First-principles data

With r2SCAN, we obtain for rhombohedral BaIrF6 [R-3] (remark: the magnetic order is undecided) a highest magnetic moment on any atom of 0.51 Bohr magnetons, a net magnetization of 0.10 T and a ferromagnetic stabilization energy relative to the lowest competing magnetic order of 0.0 meV per magnetic atom.

With r2SCAN, we obtain for Na7Cr4O8 [P-3m1] a highest magnetic moment on any atom of 2.44 Bohr magnetons, a net magnetization of 0.00 T, a magnitude of the spin polarisation P at the Fermi energy of 0.00 % and a ferromagnetic stabilization energy relative to the lowest competing magnetic order of -15 meV per magnetic atom.

With r2SCAN, we obtain for RuCu7 [Fm-3m] a highest magnetic moment on any atom of 0.62 Bohr magnetons, a net magnetization of 0.00 T, a magnitude of the spin polarisation P at the Fermi energy of 0.00 % and a ferromagnetic stabilization energy relative to the lowest competing magnetic order of -10.1 meV per magnetic atom.

With r2SCAN, we obtain for hexagonal NbMnB4 [P6/mmm] a highest magnetic moment on any atom of 2.86 Bohr magnetons, a net magnetization of 0.63 T, a magnitude of the spin polarisation P at the Fermi energy of 3 % and a ferromagnetic stabilization energy relative to the lowest competing magnetic order of 9 meV per magnetic atom.

With r2SCAN, we obtain for Hf2TiNbN4 [P4/mmm] a highest magnetic moment on any atom of 0.40 Bohr magnetons, a net magnetization of 0.00 T, a magnitude of the spin polarisation P at the Fermi energy of 0.00 % and a ferromagnetic stabilization energy relative to the lowest competing magnetic order of -9 meV per magnetic atom.

Calculations on cubic Mg3FeO4 [Pm-3m] with r²SCAN+U yield a highest magnetic moment on any atom of 3.41 Bohr magnetons, a net magnetization of 0.00 T and a ferromagnetic stabilization energy relative to the lowest competing magnetic order of -87 meV per magnetic atom.

With r2SCAN, we obtain for A15 Ti3Ir a highest magnetic moment on any atom of 0.34 Bohr magnetons, a net magnetization of 0.07 T, a magnitude of the spin polarisation P at the Fermi energy of 1 % and a ferromagnetic stabilization energy relative to the lowest competing magnetic order of -4.1 meV per magnetic atom.

Calculations on tetragonal Ba2CuUO6 [I4/m] with r²SCAN+U yield a highest magnetic moment on any atom of 0.69 Bohr magnetons, a net magnetization of 0.00 T and a ferromagnetic stabilization energy relative to the lowest competing magnetic order of -1 meV per magnetic atom.